hydroxylated α-Al2O3(0001), with 15.3 bridging OH per nm², band of the bend of OH bonded to two Al (one mode per cell) at the reacting site before the step O-MoCl4* + H2O → O-MoCl3(OH)* + HCl (earlier: MoCl5 binds at O-H and loses Cl as HCl), 1.4 nm² cell / PBEsol (remark: not checked against measurements) / IR intensity per cell with the field normal to the surface: 2.8 km/mol
bare β-Si3N4(0001), band of the antisymmetric Si-N stretch of N bonded to three Si (mixed with the skeletal bend at Si bonded to four N; the lower in wavenumber of 2 such; one mode per cell) at the reacting site after the step SiMe3(NMe2) → SiMe3* + NMe2*, 1.5 nm² cell / r2SCAN+rVV10 (remark: not checked against measurements; the product may have lower forms) / IR intensity per cell with the field normal to the surface: 76 km/mol
bare Rh(111) surface, band of the in-plane vibration of H bonded to three Rh (the higher in wavenumber of 2 such; one mode per cell) at the reacting site before the step NMe2* + H* → HNMe2 (earlier: HNMe2 dissociates at a bond to H), 1.0 nm² surface cell / r2SCAN+rVV10 (remark: not checked against measurements) / IR intensity per cell with the field normal to the surface: 0.1 km/mol
α-cristobalite SiO2(101) surface with 4.9 single silanol groups per nm², band of the O-H stretch of OH bonded to Hf (the highest in wavenumber of 3 such; one mode per cell) at the reacting site before the step Hf-O-H* + Zr(NMe2)4 → Hf-O-Zr(NMe2)3* + HNMe2 (earlier: HfCl4 binds at O-H and loses Cl as HCl, then H2O replaces the grafted group's Cl with OH, releasing HCl (three times)), 1.6 nm² surface cell / rev-vdW-DF2 (remark: not checked against measurements) / IR intensity per cell with the field normal to the surface: 100 km/mol
clean Si(001)-2×1, band of the scissor of GeH2 bonded to two Ge (mixed with the scissor of GeH2 bonded to Ge; one mode per cell) at the reacting site after the step Ge2H6(g) → Ge2H5* + H* (at the two atoms of one dimer (bare Si and bare Ge)), 2.4 nm² cell / r2SCAN+rVV10 (remark: not checked against measurements; the product may have lower forms) / IR intensity per cell with the field normal to the surface: 43 km/mol
2×1-reconstructed (100) face of germanium with each row consisting of identically oriented SH–Ge–Ge–H dimers, band of the antisymmetric deformation of CH3 bonded to Si (6 modes per cell) at the reacting site after the step S-H* + SiMe3(NMe2) → S-SiMe3* + HNMe2, 1.3 nm² surface cell / PBEsol (remark: not checked against measurements; the product may have lower forms) / IR intensity per cell with the field normal to the surface: 5.4 km/mol
(-111) facet of monoclinic HfO2 hydroxylated to 2.3 terminal and 2.3 bridging OH sites per nm², band of the bend of OH bonded to two Hf (mixed with the Hf-O stretch of OH bonded to two Hf; the lower in wavenumber of 2 such; one mode per cell) at the reacting site before the step O-HfCl3* + H2O → O-HfCl2(OH)* + HCl (earlier: HfCl4 binds at O-H and loses Cl as HCl), 1.3 nm² surface cell / r2SCAN+rVV10 (remark: not checked against measurements) / IR intensity per cell with the field normal to the surface: 19 km/mol
amorphous InGaZnO4 surface model (OH coverage = 6.9 nm⁻²), band of the Si-O stretch of O bonded to Ga and Si (mixed with the Ga-O stretch of O bonded to Ga and Si; one mode per cell) at the reacting site before the step O-SiH2(NHtBu)* + H2O → O-SiH2(OH)* + tBuNH2 (earlier: SiH2(NHtBu)2 binds at O-H and loses NHtBu as tBuNH2), 1.2 nm² surface cell / rev-vdW-DF2 (remark: not checked against measurements; one small patch, and a learned potential made the glass) / IR intensity per cell with the field normal to the surface: 13 km/mol
p(2×2)-O on Ru(0001) at a quarter monolayer in hcp hollows, band of the Ru-O stretch of O bonded to four Ru (one mode per cell) at the reacting site after the step RuCp2 → Ru(C5H5)* + C5H5*, 1.0 nm² surface cell / r2SCAN+rVV10 (remark: not checked against measurements; the product may have lower forms) / IR intensity per cell with the field normal to the surface: 0.0 km/mol
zincblende ZnS(110) surface with one H2S adsorbed per surface Zn atom and 1/3 of the molecules dissociated to SH + H, band of the antisymmetric Hf-Cl stretch of Cl bonded to Hf (one mode per cell) at the reacting site after the step S-H* + HfCl4 → S-HfCl3* + HCl, 1.2 nm² surface cell / PBEsol (remark: not checked against measurements; the product may have lower forms) / IR intensity per cell with the field normal to the surface: 3.0 km/mol
bare Mo(110) surface, band of the skeletal bend at CH bonded to two C and three Mo (mixed with the symmetric Mo-C stretch of CH bonded to two C and three Mo; the 4th highest in wavenumber of 5 such; one mode per cell) at the reacting site after the step Pt(MeCp)Me3 → Pt(MeCp)Me2* + Me*, 1.1 nm² surface cell / rev-vdW-DF2 (remark: not checked against measurements; other bonds also changed, which the equation doesn't show; the product may have lower forms) / IR intensity per cell with the field normal to the surface: 0.1 km/mol